a-InGaZnO4 (cooling rate 270 K/ps), Zn atom (bonded to 3 O and 1 H; to 4 O without the defect; 1.78 Å from the defect) at an O vacancy holding two H (charge 0; as two H on metals; the missing O was bonded to 1 In, 1 Ga and 2 Zn; nearest metals Ga at 1.8 Å, Zn at 2.0 Å, In at 2.2 Å, Zn at 2.3 Å and In at 3.6 Å) by r2SCAN meta-GGA (remark: not checked against measurements; a learned potential made the glass; with the core hole its sign may differ) -> initial-state zinc 1s core-electron binding energy minus its mean value in the film without defects 0.65 eV, Zn 1s binding energy shift in the initial-state approximation, relative to the same atom without the defect 0.32 eV